Calculated properties

formula; space group; system; functional; remark; result
4H-SiC; P63mc; silver interstitial (Ag_i), 4H polytype, charge 0, spin 1/2, about Cs symmetry, nucleus: C with 4 Si at 1.87 to 1.96 Å and 1 Ag at 2.30 Å, 1.96 Å from the atom with the most spin, mean of 2 alike; DD-PBE0 on HSE06 geometries; this charge is never the stable one; "isotropic ¹³C hyperfine coupling constant 25.9 MHz; axial component b of the carbon-13 hyperfine tensor (A∥ = a + 2b) 3.51 MHz; Voronoi atomic spin population ρ 0.039 electrons"
sinoite (Si2N2O); -; carbon-carbon pair (C_N–C_N), charge 0, spin 1, about C1 symmetry, nucleus: C with 3 Si at 1.80 to 1.81 Å, part of the defect, 2.88 Å from the atom with the most spin; DD-PBE0 on HSE06 geometries; -; "isotropic ¹³C hyperfine coupling constant 32.2 MHz; axial component b of the carbon-13 hyperfine tensor (A∥ = a + 2b) 33.8 MHz; Voronoi atomic spin population ρ 0.806 electrons"
C; Fd-3m; cobalt at a substitutional site (Co_C), charge -1, spin 1, about C3v symmetry, nucleus: C with 4 C at 1.54 to 1.56 Å, 2.94 Å from the atom with the most spin, mean of 3 alike; HSE06 hybrid DFT; -; "isotropic ¹³C hyperfine coupling constant 4.80 MHz; axial component b of the carbon-13 hyperfine tensor (A∥ = a + 2b) 0.53 MHz; Voronoi atomic spin population ρ 0.011 electrons; s-projected spin magnetization within the atom's PAW sphere 0.001 electrons; p-orbital spin population in the atom's PAW sphere 0.006 electrons"
hafnium zirconium oxide (HfZrO4); Pc; fluorine-carbon pair (F_O–C_O), polar orthorhombic phase, Hf and Zr in alternate (001) planes, charge -2, spin 1/2, on the O site with 1 Hf and 2 Zr at a mean 2.11 Å and the O site with 2 Hf and 2 Zr at a mean 2.19 Å, about C1 symmetry, nucleus: C with 2 Zr at 2.09 to 2.15 Å and 2 Hf at 2.12 to 2.14 Å, part of the defect, 4.67 Å from the atom with the most spin; HSE06 hybrid DFT; -; "isotropic ¹³C hyperfine coupling constant -0.07 MHz; axial component b of the carbon-13 hyperfine tensor (A∥ = a + 2b) 0.14 MHz; Voronoi atomic spin population ρ 0.000 electrons"
baddeleyite-type HfO2; -; magnesium-carbon pair (Mg_Hf–C_O), charge 0, spin 1, on the O site with 3 Hf at a mean 2.08 Å, about C1 symmetry, nucleus: C with 1 O at 1.33 Å, 3 Hf at 2.34 to 2.74 Å and 1 Mg at 2.36 Å, part of the defect and with the most spin; PBEsol on HSE06 geometries; the ground state is unsure; "isotropic ¹³C hyperfine coupling constant 43.4 MHz; axial component b of the carbon-13 hyperfine tensor (A∥ = a + 2b) -28.2 MHz; Voronoi atomic spin population ρ 1.134 electrons"
beta-Si3N4; P63/m; magnesium-carbon pair (Mg_Si–C_Si), charge -1, spin 1/2, about C1 symmetry, nucleus: C with 3 N at 1.31 to 1.42 Å, part of the defect, 2.65 Å from the atom with the most spin; PBEsol on HSE06 geometries; -; "isotropic ¹³C hyperfine coupling constant 0.06 MHz; axial component b of the carbon-13 hyperfine tensor (A∥ = a + 2b) 0.57 MHz; Voronoi atomic spin population ρ -0.001 electrons"
zinc-blende BN; -; vacancy-carbon pair (v_N–C_N), charge -1, spin 1/2, about Cs symmetry, nucleus: C with 4 B at 1.56 to 1.59 Å, part of the defect, 3.86 Å from the atom with the most spin; DD-PBE0 on HSE06 geometries; -; "isotropic ¹³C hyperfine coupling constant -3.26 MHz; axial component b of the carbon-13 hyperfine tensor (A∥ = a + 2b) 0.67 MHz; Voronoi atomic spin population ρ -0.001 electrons"
w-AlN; -; hafnium-carbon pair (Hf_Al–C_N), charge -1, spin 1/2, about Cs symmetry, nucleus: C with 3 Al at 1.90 to 1.91 Å and 1 Hf at 2.05 Å, part of the defect, 2.05 Å from the atom with the most spin; DD-PBE0 on HSE06 geometries; rough, as it's sensitive to the k-mesh; "isotropic ¹³C hyperfine coupling constant 6.41 MHz; axial component b of the carbon-13 hyperfine tensor (A∥ = a + 2b) 1.02 MHz"